According to DFT-r2SCAN, CaGeAs₂ (No. 122) has a mass density of 4.246 g/cm3, an average nearest-neighbor distance of 2.549 Å, an a of 6.907 Å, a c-axis lattice parameter of 8.610 Å and a Ca-site bond length averaged over the 4 nearest neighbours of 2.970 Å. At the DFT-r2SCAN level, Mg₂Be₃S₄Se (No. 44) shows a mass density of 2.603 g/cm3, an average nearest-neighbor distance of 2.219 Å, an a of 3.648 Å, a b of 3.669 Å, a c-axis lattice parameter of 26.97 Å and a Be-site bond length averaged over the 4 nearest neighbours of 2.175 Å.